Computed values

Er2CuAl3 in R-3m, -0.8% uniaxial strain parallel to [0001]
functional: LDA
D(E) averaged from about 0.2 eV below to about 0.2 eV above EF: 3.922 states/eV per atom
spin polarisation near the Fermi level: -86.99 %
max. atomic spin moment ms: 2.401 μB
strain-induced change in total energy: 0.553 meV atom⁻¹
uniaxial stress (tension positive): -0.992 GPa

Ni2Zn2SbAs in P4mm, -1.5% uniaxial strain along [001]
functional: r²SCAN
D(E) averaged from about 0.2 eV below to about 0.2 eV above EF: 0.382 states/eV per atom

ordered Hf0.5Ti0.5Si in R-3m
functional: PBE
D(E) averaged from about 0.2 eV below to about 0.2 eV above EF: 0.249 states/eV per atom
mean Fermi speed: 3.924 10⁵ m/s

FeB-type TiSi in Pnma
functional: LDA
D(E) averaged from about 0.2 eV below to about 0.2 eV above EF: 0.319 states/eV per atom

CoVO4 in Cmmm, +0.5% biaxial strain in the (010) plane
functional: PBEsol
D(E) averaged from about 0.2 eV below to about 0.2 eV above EF: 0.508 states/eV per atom
strain-induced change in total energy: 0.819 meV atom⁻¹
average of the two in-plane principal stresses (tension taken as positive): 3.302 GPa

MnP-type PdSi in Pnma, +4.5% biaxial strain in the (010) plane
functional: WC
D(E) averaged from about 0.2 eV below to about 0.2 eV above EF: 0.301 states/eV per atom

SnSeTe, free-standing 2D crystal
functional: LDA
D(E) averaged from about 0.2 eV below to about 0.2 eV above EF: 0.636 states/eV per atom

Au in Fm-3m
functional: r²SCAN
D(E) averaged from about 0.2 eV below to about 0.2 eV above EF: 0.271 states/eV per atom
mean Fermi speed: 14.26 10⁵ m/s
elastic stiffness c11: 170.7 GPa
elastic stiffness c12: 146.4 GPa
elastic stiffness c44: 29.80 GPa
experimental value: C11 = 192.3 GPa (fcc, 298 K), C12 = 157 GPa (fcc, single crystal, 298 K), C44 = 42 GPa (cubic, single crystal, 296.5 K)

YC2 in P6/mmm, in the unit cell of YB2
functional: PBEsol
D(E) averaged from about 0.2 eV below to about 0.2 eV above EF: 0.450 states/eV per atom
mean Fermi speed: 6.611 10⁵ m/s

ZnSnSe2 in Imma
functional: r2SCAN+rVV10
D(E) averaged from about 0.2 eV below to about 0.2 eV above EF: 0.192 states/eV per atom

GeGa2Te4 in R-3m, +1.6% biaxial strain parallel to (0001)
functional: r2SCAN+rVV10
D(E) averaged from about 0.2 eV below to about 0.2 eV above EF: 0.372 states/eV per atom

Co3SeSi2S in R3m
functional: LDA
D(E) averaged from about 0.2 eV below to about 0.2 eV above EF: 0.661 states/eV per atom
max. atomic spin moment ms: 0.000 μB

W3Ge2Si4 in C2/m, [001], [010] shear strain component = +3%
functional: PBEsol
D(E) averaged from about 0.2 eV below to about 0.2 eV above EF: 0.139 states/eV per atom
strain-induced change in total energy: 7.083 meV atom⁻¹
shear component of the stress tensor: 5.383 GPa

LuLaTe6 in Amm2, +2.4% uniaxial strain parallel to [100]
functional: LDA
D(E) averaged from about 0.2 eV below to about 0.2 eV above EF: 0.268 states/eV per atom

In4PBi3 in Amm2, +1% uniaxial deformation along [010], cell otherwise fixed
functional: LDA
D(E) averaged from about 0.2 eV below to about 0.2 eV above EF: 0.451 states/eV per atom
strain-induced change in total energy: 0.334 meV atom⁻¹
uniaxial stress (tension positive): 0.663 GPa

InCu3O2 in R-3m, +1.2% biaxial strain parallel to (0001)
functional: PW91
D(E) averaged from about 0.2 eV below to about 0.2 eV above EF: 0.042 states/eV per atom
strain-induced change in total energy: 0.761 meV atom⁻¹
average of the two in-plane principal stresses (tension taken as positive): 0.610 GPa

WTi4C5 in R-3m
functional: LDA
D(E) averaged from about 0.2 eV below to about 0.2 eV above EF: 0.249 states/eV per atom

ordered HgS0.5Te0.5 in R3m, in the unit cell of Cd2STe
functional: LDA
D(E) averaged from about 0.2 eV below to about 0.2 eV above EF: 0.083 states/eV per atom
arithmetic mean of the Voigt and Reuss shear moduli: 12.29 GPa
E_VRH: 34.38 GPa
elastic stiffness c11: 78.82 GPa
elastic stiffness c12: 45.74 GPa
elastic stiffness c13: 43.15 GPa

D022 TiAl3 in I4/mmm, +3% biaxial strain parallel to (001)
functional: r²SCAN
D(E) averaged from about 0.2 eV below to about 0.2 eV above EF: 0.500 states/eV per atom
mean Fermi speed: 4.248 10⁵ m/s

RuCoNiGe6 in P3m1
functional: r²SCAN
D(E) averaged from about 0.2 eV below to about 0.2 eV above EF: 0.418 states/eV per atom

HfNbC2 in P4/mmm, in the unit cell of TaNbC2
functional: revTPSS
D(E) averaged from about 0.2 eV below to about 0.2 eV above EF: 0.282 states/eV per atom
mean Fermi speed: 7.293 10⁵ m/s

TiTaCo6 in P4/mmm
functional: LDA
D(E) averaged from about 0.2 eV below to about 0.2 eV above EF: 1.113 states/eV per atom
arithmetic mean of the Voigt and Reuss shear moduli: 143.1 GPa
E_VRH: 366.2 GPa
elastic stiffness c11: 404.1 GPa
elastic stiffness c12: 213.6 GPa
elastic stiffness c13: 214.2 GPa

ZrTiNbN3 in P3m1
functional: optB86b-vdW
D(E) averaged from about 0.2 eV below to about 0.2 eV above EF: 0.401 states/eV per atom

MnFe3Ni4 in P2/m, -0.75% biaxial strain parallel to (001)
functional: AM05
D(E) averaged from about 0.2 eV below to about 0.2 eV above EF: 0.966 states/eV per atom
spin polarisation near the Fermi level: 20.09 %
max. atomic spin moment ms: 2.439 μB

Al2Ni in Immm
functional: r²SCAN
D(E) averaged from about 0.2 eV below to about 0.2 eV above EF: 0.259 states/eV per atom
mean Fermi speed: 7.745 10⁵ m/s

OsAgS3 in R3c, +1% biaxial strain in the (0001) plane
functional: PBE
D(E) averaged from about 0.2 eV below to about 0.2 eV above EF: 0.713 states/eV per atom
strain-induced change in total energy: 1.217 meV atom⁻¹
average of the two in-plane principal stresses (tension taken as positive): 1.031 GPa

AuTlAsCl in P3m1, at 4 GPa
functional: optB88-vdW
D(E) averaged from about 0.2 eV below to about 0.2 eV above EF: 0.685 states/eV per atom

TiN in P63/mmc, +2% uniaxial deformation along [11-20], cell otherwise fixed
functional: PBEsol
D(E) averaged from about 0.2 eV below to about 0.2 eV above EF: 0.557 states/eV per atom
strain-induced change in total energy: 5.719 meV atom⁻¹
uniaxial stress (tension positive): 9.817 GPa

BaAu2PbO4 in C2/m, +1.5% biaxial strain parallel to (001)
functional: PBE
remark: doubtful
D(E) averaged from about 0.2 eV below to about 0.2 eV above EF: 0.236 states/eV per atom

Pb2FeNbO6 in P4/mmm
functional: LAK
D(E) averaged from about 0.2 eV below to about 0.2 eV above EF: 0.060 states/eV per atom
spin polarisation near the Fermi level: -23.92 %
max. atomic spin moment ms: 4.159 μB
experimental value: PbFe0.5Nb0.5O3 (alloy, rhombohedral perovskite, R3): ordered moment = 0.8 μB (polycrystal, for Fe, 77 K, neutron diffraction)

ZnSnN2 in P3m1, in the unit cell of MnSnN2
functional: r²SCAN
D(E) averaged from about 0.2 eV below to about 0.2 eV above EF: 0.091 states/eV per atom

TiWSi in P-62m
functional: LDA
D(E) averaged from about 0.2 eV below to about 0.2 eV above EF: 0.883 states/eV per atom